DFT results

hexagonal Nb4 Te8 Ti1 (P63/mmc, No. 194) (double counting: fixed, kelvin: 600) was studied in PBEsol+DMFT at 600 K with a fixed double counting, paramagnetic, where its DMFT-calculated electronic gap of the paramagnet equals 0.0 eV, its mass enhancement m*/m from DFT+DMFT equals 1.57, its γ per formula unit (DMFT) equals 16.7 mJ/(mol K²), its largest dynamically screened local magnetic moment along a single axis in the paramagnetic phase (DMFT) equals 0.67 μB and its maximum root-mean-square z component of the instantaneous local moment in DMFT equals 1.75 μB.
Within G₀W₀@r²SCAN, tetragonal S2 Se5 Sr8 (I4/mmm, No. 139) (start: r²SCAN) is found to have a min. Eg^dir (G0W0, r2SCAN start) of 1.66 eV and a smallest vertical gap minus band gap by single-shot GW on r2SCAN orbitals of 0.32 eV.
Ag2ScRuO5 (P2/c) was studied in r²SCAN, where its calculated direct gap Eg^dir equals 0.24 eV.
tetragonal Cu1 O2 Pt1 (I4122, No. 98) was studied in r²SCAN+U, where its maximum magnetic moment on an individual atom equals 0.64 μB, its Js equals 0.00 T and its ferromagnetic stabilization energy relative to the lowest competing magnetic order equals -13 meV per magnetic atom.
Within r²SCAN, hexagonal C9 Mo6 Re2 W1 (P-6m2, No. 187) is found to have a crystallographic density Dx of 11.16 g/cm^3, an E_coh of 7.08 eV atom⁻¹ and an electronic DOS g(EF) of 0.16 per eV per atom.
alpha-zinc pyrovanadate was studied in HSE06, where its calculated direct gap Eg^dir equals 4.15 eV.
Within r²SCAN+U, MgCoPdO3 (Cm) is found to have a V/N of 10 Å3/atom.
W2Au3P5 (P21/m) was studied in r²SCAN+rVV10, where its V/N equals 16 Å3/atom.
Ge2SiO6 (P42/mnm) was studied in r²SCAN, where its calculated energy band gap equals 3.5 eV.
tetragonal Co4 Fe1 (I4/m, No. 87) was studied in r²SCAN, where its modulus of elasticity in shear equals 109 GPa and its E-modulus equals 278 GPa.
hexagonal Ca5 P3 (P63/mcm, No. 193) was studied in r²SCAN+rVV10, where its formation enthalpy equals -1.3 eV atom⁻¹.
SnMo2O5 (C2/c) was studied in r²SCAN+rVV10, where its formation enthalpy equals -2.0 eV atom⁻¹.
Within r²SCAN, orthorhombic Ba1 Mn2 O3 (Fdd2, No. 43) is found to have a calculated energy band gap of 1.5 eV.
Within r²SCAN, orthorhombic Ca2 O4 Zr1 (Pbam, No. 55) is found to have a formation enthalpy of -3.5 eV atom⁻¹.
Within r²SCAN+rVV10, monoclinic Al1 Se3 Ti1 (P21/m, No. 11) (remark: the magnetic order is undecided) is found to have a maximum magnetic moment on an individual atom of 0.77 μB, a Js of 0.05 T, a magnitude of the spin polarisation of the Fermi-level density of states of 58 % and a ferromagnetic stabilization energy relative to the lowest competing magnetic order of 0.0 meV per magnetic atom.
rhombohedral B2 O6 Sr1 Zr1 (R-3c, No. 167) was studied in Slack's formula on r²SCAN's elastic constants, where its phonon thermal conductivity at T = 300 K (Slack model) equals 2.0 W m-1 K-1.
Within HSEsol, orthorhombic Cu3 Li4 Na7 Sn1 Te9 (C2221, No. 20) is found to have a crystallographic density Dx of 4.49 g/cm^3 and a ΔE vs. competing phases of 55 meV per atom.
Within r²SCAN+rVV10, Hg4SiO4 (C2/c) is found to have a formation enthalpy of -1.2 eV atom⁻¹.
orthorhombic Cs2 I4 Sn1 (Cmce, No. 64) was studied in r²SCAN+rVV10, where its modulus of elasticity in shear equals 4 GPa and its E-modulus equals 12 GPa.
Within HSE06 fit to orders, Co2TaO5 (P-1) (transition: Néel) is found to have a T_N^MF (HSE06, energy mapping) of 47 K, a paramagnetic Curie temperature θp by energy-mapping analysis with HSE06 of -21 K, a spin-wave bandwidth (HSE06, total-energy mapping) of 11 meV and a magnon speed from a fit to HSE06 energies of magnetic configurations of 4.3 km s⁻¹.
Within r²SCAN, the (001) surface of CsFeMoO5 (P212121) is found to have a VBM depth below vacuum of 5.8 eV.
Within r²SCAN, the cubic Au1 Fr1 (321) surface (Pm-3m, No. 221) is found to have a specific surface energy of 0.2 J/m^2.
orthorhombic Hf1 Se3 Ti1 (Pnma, No. 62) (no spin) was studied in r²SCAN+rVV10, where its crystallographic density Dx equals 7.22 g/cm^3, its E_coh equals 5.36 eV atom⁻¹ and its electronic DOS g(EF) equals 0.86 per eV per atom.
Within r²SCAN, trigonal In2 N4 Sr1 Zr1 (P3121, No. 152) is found to have a V/N of 16 Å3/atom.
Within r²SCAN, hexagonal Fe3 Gd1 Si2 (P6/mmm, No. 191) is found to have a magnetic moment per atom of 0.0 μB per atom.
cubic Co1 Fe3 N4 (P-43m, No. 215) was studied in r²SCAN, where its crystallographic density Dx equals 5.52 g/cm^3, its ΔE vs. competing phases equals 80 meV per atom, its E_coh equals 4.79 eV atom⁻¹ and its electronic DOS g(EF) equals 0.23 per eV per atom.
trigonal In3 O3 Y1 (P3m1, No. 156) was studied in r²SCAN, where its V/N equals 18 Å3/atom.
Within r²SCAN+rVV10, monoclinic Mn2 S5 Si1 Zn1 (C2, No. 5) is found to have a magnetic moment per atom of 0.0 μB per atom.
triclinic Au7 C1 Sn2 (P-1, No. 2) was studied in r²SCAN, where its crystallographic density Dx equals 13.96 g/cm^3, its ΔE vs. competing phases equals 38 meV per atom, its E_coh equals 3.82 eV atom⁻¹ and its electronic DOS g(EF) equals 0.28 per eV per atom.
Within r²SCAN, tetragonal Ba3 N4 Sn3 (P4/nmm, No. 129) (remark: the magnetic order is undecided) is found to have a magnetic moment per atom of 0.1 μB per atom.
monoclinic Be1 Co6 Si12 (Cm, No. 8) was studied in r²SCAN, where its formation enthalpy equals -0.3 eV atom⁻¹.
Within r²SCAN, PtAu2O5 (C2/m) (remark: the magnetic order is undecided) is found to have a maximum magnetic moment on an individual atom of 0.09 μB, a Js of 0.00 T, a magnitude of the spin polarisation of the Fermi-level density of states of 83 % and a ferromagnetic stabilization energy relative to the lowest competing magnetic order of 4 meV per magnetic atom.